Computed values

## AlAuSc₂C in P4/mmm, No. 123
r2SCAN meta-GGA results
B_0: 127 GPa

## Al₂CaTe₄ in P4/nbm, No. 125
r²SCAN+rVV10 results
B_0: 32 GPa

## Ga₂AuNi₃ in P4/mmm, No. 123
r2SCAN meta-GGA results
ε_2 at 0.5 eV excluding the intraband (Drude) term: 39
ε_2 at 0.75 eV excluding the intraband (Drude) term: 24
ε_2 at 1 eV excluding the intraband (Drude) term: 34
ε_2 at 1.25 eV excluding the intraband (Drude) term: 26
ε_2 at 1.5 eV excluding the intraband (Drude) term: 19
ε_2 at 2 eV excluding the intraband (Drude) term: 12

## C₆H₁₆N₆O₆ in P2₁/c, No. 14
r²SCAN+rVV10 results
E_hull: 105 meV atom⁻¹
cohesive energy per atom: 4.38 eV atom⁻¹
mass per unit volume: 1.59 g cm⁻³

## Sr2RuIrIn4 in Amm2
r2SCAN meta-GGA results
number of electrons in occupied 4d states per Ru atom: 7.7
ruthenium 4d band centre (filled states only, Fermi level at zero): -1.42 eV
number of electrons in occupied 5d states per Ir atom: 8.4
iridium 5d band centre (filled states only, Fermi level at zero): -2.09 eV
number of electrons in occupied 5s states per In atom: 1.2
indium 5s band centre (filled states only, Fermi level at zero): -5.61 eV

## ZnNi₂FeN in P4/mmm, No. 123
r2SCAN meta-GGA results
zinc electric field gradient (V_zz): 1.29 ×10²¹ V/m²
asymmetry parameter of the electric field gradient at Zn: 0.00
Zn NQCC (absolute value): 3.81 MHz
highest pure quadrupole resonance frequency of zinc: 1.14 MHz
nitrogen electric field gradient (V_zz): -1.15 ×10²¹ V/m²
asymmetry parameter of the electric field gradient at N: 0.00

## Nb₄TaC₄ in I4/m, No. 87
r2SCAN meta-GGA results
elastic modulus c16: 28.3 GPa

## Sn₂Pd₂Ba in C2/m, No. 12
r2SCAN meta-GGA results
number of electrons in occupied 5p states per Ba atom: 6.0
barium 5p band centre (filled states only, Fermi level at zero): -13.69 eV
number of electrons in occupied 4d states per Pd atom: 9.4
palladium 4d band centre (filled states only, Fermi level at zero): -3.12 eV
number of electrons in occupied 5s states per Sn atom: 1.6
tin 5s band centre (filled states only, Fermi level at zero): -7.35 eV